When Si hopping along Si⁰-Si¹⁺-O at a Si(111)/SiO2 interface, model A (entry 18: Si-Si 2.39 Å, Si-O-Si 135°) at -2.0% strain is calculated with HSE06 (VASP, on relaxed structures, arrangements: 3, test path: True), the formation energy relative to the atom in crystalline Si is 3.55 eV and the migration barrier is 0.349 eV.
We ran PET-MAD (a learned potential) on Ge hopping along Si⁰-Si²⁺-O at a Si(110)/SiO2 interface, model D (entry 25: Si-Si 2.35 Å, Si-O-Si 134°) and found that its formation energy relative to the atom in crystalline Si is 2.28 eV and its migration barrier is 1.35 eV.
We ran PET-MAD (a learned potential) on C diffusion along Si⁴⁺–O–Si⁴⁺ in a-SiO₂ (model C, site 42, ∠Si–O–Si = 155°) and found that its formation energy relative to the atom in crystalline Si is 3.97 eV and its migration barrier is 0.6 eV.